Simulation summary

compound & space group & method & remark & result \\
\hline
Al₉NbTi₂ & Fmmm & HSEsol & - & bulk modulus 127 GPa \\
Ca₃O₆Sc₂ & I4/mmm & rigid-ion Morse (force field) & without LO-TO splitting & highest phonon wavenumber at q = 0 (without LO–TO splitting) 844 cm-1 \\